Calculated properties

Sc4GaC2S (P-6m2)
functional: r2SCAN
shortest Sc–C bond length: 2.30 Å
shortest Sc–S bond length: 2.64 Å
shortest Sc–Ga bond length: 3.11 Å

CaMgHgF6 (P42nm)
functional: r2SCAN
shortest Mg–F bond length: 2.00 Å
shortest Ca–F bond length: 2.23 Å
shortest Hg–F bond length: 2.27 Å